crystal; space group; case; method; substitutional energy [eV]
Pd3IrNb4Si4; Pm; Zr_{Nb} defect (site 3 of 4), sublattice concentration 1/8; r2SCAN meta-GGA; -0.9